Co in P63/mmc, cleavage through a sheet of Li on Co sites in the (0001) plane, 4.78 Li per nm² or 1 per 4 primitive cells of the plane, neutral cell, cut between atomic planes 1.98 Å apart by r2SCAN+rVV10 on rescaled PBEsol geometries (remark: not checked against measurements) => W_sep(with Li) − W_sep(pure) per Li atom for rigid cleavage -0.52 eV, critical cleavage stress σc for rigid separation, estimated at the PBEsol peak-stress opening 32.9 GPa, relative change in cohesive strength vs. the pure crystal (estimated at the separation where the PBEsol traction peaks) -10.8 %
copper in Fm-3m, No. 225, cleavage along a (111) plane doped with Li at Cu sites, lithium sheet concentration 4.52/nm², equivalent to 1 in every 4 primitive planar cells, neutral supercell, split at an interlayer distance of 2.06 Å by r2SCAN+rVV10 on r2SCAN geometries (remark: not checked against measurements) => W_sep(with Li) − W_sep(pure) per Li atom for rigid cleavage -0.27 eV, σ_max of the rigid traction–separation curve (estimated at the r²SCAN peak position) 22.2 GPa, relative change in peak traction compared with the pure crystal, estimated at the r2SCAN peak opening -7.9 %